{"compound": "NiAl (CsCl-type) Σ7(321)[-111] STGB with Mn substituted for Al", "system": "3.26 solute atoms per nm²", "method": "r2SCAN + Landauer transport", "remark": "this method missed its lab check on pure metals' clean boundaries; the functionals differ widely on the added resistance; what a magnetic solute adds depends strongly on the functional; may not be converged", "spin-resolved specific resistance (spin up) [fΩ m²]": 1.25, "spin-down areal resistance [fΩ m²]": 1.95}
{"compound": "cobalt substituted for silicon at the (101) twin boundary in MnP-structured NiSi", "system": "1.98 solute atoms per nm²", "method": "r2SCAN + Landauer transport", "remark": "this method missed its lab check on pure metals' clean boundaries; a lower structure may exist; what a magnetic solute adds depends strongly on the functional; may not be converged", "spin-resolved specific resistance (spin up) [fΩ m²]": 5.24, "spin-down areal resistance [fΩ m²]": 6.29}
{"compound": "Ru at the fcc Cu Σ13(320)[001] STGB", "system": "substituting for Cu, 4.34 solute atoms per nm²", "method": "r2SCAN + Landauer transport", "remark": "this method missed its lab check on pure metals' clean boundaries; what a magnetic solute adds depends strongly on the functional; the functionals differ on the solute's moment; may not be converged", "spin-resolved specific resistance (spin up) [fΩ m²]": 0.663, "spin-down areal resistance [fΩ m²]": 1.79}
{"compound": "fcc Ir Σ9 (114)[1-10] symmetrical tilt grain boundary containing Co", "system": "substituting for Ir, 0.8 solute atoms per nm²", "method": "r2SCAN + Landauer transport", "remark": "this method missed its lab check on pure metals' clean boundaries; a lower structure may exist; what a magnetic solute adds depends strongly on the functional; the functionals differ on the solute's moment; may not be converged", "spin-resolved specific resistance (spin up) [fΩ m²]": 1.13, "spin-down areal resistance [fΩ m²]": 1.12}